Calculated properties

[LMBJ] ZnGa6SnN8 (space group Pm), neutral Ga interstitial, 32-atom cell: calculated largest spacing between adjacent energy levels near the Fermi level = 0.820 eV, calculated electronic gap between occupied and empty levels = 0.000 eV
[PET-OMat-S (machine-learned potential)] Ca6SeTe4S (space group C2/m): atomic volume = 30.1 Å³ per atom
[SOGGA] Ni3PtPd8Tl4 (space group I4/mmm): net spin moment = 0.13 μ_B/atom
[DFT-PBEsol] Fe2Pt5Ni3(110) surface (space group P4/mmm), 7.6 Å film: γ_surf = 2.46 J m⁻²
[DFT-PBEsol] V4Al5(001) surface (space group I4/mmm), 3.5 Å film: work function φ = 4.30 eV
[PET-MAD-S 1.6 (machine-learned potential)] ScZrPd4Ga2 (space group P-6m2), neutral native zirconium interstitial, 32-atom cell, from the pure elements: defect formation energy = 0.97 eV
[PET-OMat-S (machine-learned potential)] SrPdZnGa2 (space group I-4m2): incompressibility = 61 GPa
[DFT-PBEsol] Bi2AsSe (space group R-3m): average DOS within approximately ±0.4 eV of the Fermi level = 0.487 states/eV per atom